Computed values

CdIn2GeSbAs3 (Cm) (+1.5% uniaxial strain along [010], other dimensions held) was studied in r2SCAN meta-GGA (remark: doubtful: differences from other cells or methods may come from unequal k-meshes, smearings or other settings), where its lowest optical-branch frequency at the BZ center (negative for an imaginary mode) equals 46.21 1/cm. Within HSE06 hybrid DFT, AlNbO4 (I-4m2) (-2% biaxial strain in the (001) plane) is found to have a computed band gap of 3.01 eV.